DFT results

compound	case	method	remark	result
low-cristobalite SiO2(101) (single-silanol coverage: 4.9 nm⁻²)	band of the O-H stretch of OH bonded to Si (one mode per cell) at the reacting site before the step Hf-O-H* + TiCl4 → Hf-O-TiCl3* + HCl (earlier: HfCl4 binds at O-H and loses Cl as HCl, then H2O replaces the grafted group's Cl with OH, releasing HCl (three times)), 1.6 nm² cell	PBEsol	not checked against measurements	IR band intensity per simulation cell (electric field along the surface normal) 6.8 km/mol
amorphous InGaZnO4 with 6.9 OH per nm²	band of the Ga-O stretch of OH bonded to Ga and Ti (one mode per cell) at the reacting site after the step O-H* + TiCl4 → O-TiCl3* + HCl, 1.2 nm² cell	rev-vdW-DF2	not checked against measurements; one small patch, and a learned potential made the glass; the product may have lower forms	IR band intensity per simulation cell (electric field along the surface normal) 7.8 km/mol
β-Si3N4(0001) surface terminated with 6.0 NH2 and 6.0 NH per nm²	band of the Hf-N stretch of NH2 bonded to Hf and N (mixed with the symmetric Hf-N stretch of NH2 bonded to Hf and Si; one mode per cell) at the reacting site after the step N-HfCl3* + N2H4 → N-HfCl2(NHNH2)* + HCl (earlier: HfCl4 binds at N-H and loses Cl as HCl), 1.5 nm² cell	PBEsol	not checked against measurements; the product may have lower forms; less sure, as it couples to atoms that were held	IR band intensity per simulation cell (electric field along the surface normal) 0.6 km/mol
clean Ir(111)	band of the bend of IrH bonded to 9 Ir (the lower in wavenumber of 2 such; one mode per cell) at the reacting site after the step Pt(MeCp)Me3 → C9H15Pt* + H* (Pt(MeCp)Me3 dissociates at a C-H bond of the ring's methyl), 1.0 nm² cell	rev-vdW-DF2	not checked against measurements; the product may have lower forms	IR band intensity per simulation cell (electric field along the surface normal) 0.0 km/mol
H-saturated Si(100)-2×1 (two H per dimer, one on each Si)	band of the N-C stretch of CH2 bonded to C and N (mixed with the C-C stretch of CH3 bonded to C; the lower in wavenumber of 2 such; one mode per cell) at the reacting site after the step Si-H* + Hf(NEt2)4 → Si-Hf(NEt2)3* + HNEt2, 1.2 nm² cell	r2SCAN+rVV10	not checked against measurements; the product may have lower forms	IR band intensity per simulation cell (electric field along the surface normal) 0.1 km/mol
Ge(001)-(2×1) surface terminated with hydrogen except at the reaction site	band of the bend of GeH bonded to two Ge (the lower in wavenumber of 2 such; one mode per cell) at the reacting site after the step GeH3* → GeH* + H2(g) (at the two atoms of one dimer (Ge-GeH3 and Ge-H)), 2.6 nm² cell	r2SCAN+rVV10	not checked against measurements; the product may have lower forms	IR band intensity per simulation cell (electric field along the surface normal) 0.2 km/mol
clean Cu(110)	band of the antisymmetric deformation of CH3 bonded to N (4 modes per cell) at the reacting site after the step SiMe3(NMe2) → SiMe3* + NMe2*, 1.1 nm² cell	rev-vdW-DF2	not checked against measurements; the product may have lower forms	IR band intensity per simulation cell (electric field along the surface normal) 2.1 km/mol
OH-terminated amorphous Al2O3 (7.2 OH nm⁻²)	band of the O-H stretch of hydrogen-bonded OH bonded to two Al (the lower in wavenumber of 2 such; one mode per cell) at the reacting site after the step O-H* + HfCl4 → O-HfCl3* + HCl, 1.1 nm² cell	PBEsol	not checked against measurements; one small patch, and a learned potential made the glass; other bonds also changed, which the equation doesn't show; the product may have lower forms; rough, from few k-points	per-cell infrared absorption intensity summed over x and y in the surface plane 2900 km/mol
GaN(10-10) fully covered with Ga–NH2 and N–H groups (one adsorbate per top-layer Ga or N)	band of the rock of NH2 bonded to Ga and Hf (one mode per cell) at the reacting site after the step N-H* + HfCl4 → N-HfCl3* + HCl, 1.0 nm² cell	PBEsol	not checked against measurements; the product may have lower forms; rough, from few k-points	per-cell infrared absorption intensity summed over x and y in the surface plane 290 km/mol
clean Ru(0001)	band of the C-H stretch of CH3 bonded to N (the lower in wavenumber of 2 such; 2 modes per cell) at the reacting site before the step NMe2* → NMe* + CH3* (earlier: NMe2 is adsorbed alone), 1.0 nm² cell	rev-vdW-DF2	not checked against measurements	IR band intensity per simulation cell (electric field along the surface normal) 16 km/mol
θ_O = 0.5 ML on Mo(110), threefold hollow sites, (2×1)	band of the symmetric Mo-S stretch of SH bonded to three Mo (one mode per cell) at the reacting site after the step H2S → SH* + H* (H2S dissociates at a bond to H), 1.1 nm² cell	PBEsol	not checked against measurements; the product may have lower forms	IR band intensity per simulation cell (electric field along the surface normal) 1.1 km/mol
clean Si0.5Ge0.5(001) with the 2×1 reconstruction	band of the bend of SiH bonded to two Ge and Si (2 modes per cell) at the reacting site after the step Si2H6(g) → Si2H5* + H* (at the two atoms of one dimer (bare Si and bare Si)), 2.5 nm² cell	r2SCAN+rVV10	not checked against measurements; the product may have lower forms	IR band intensity per simulation cell (electric field along the surface normal) 0.2 km/mol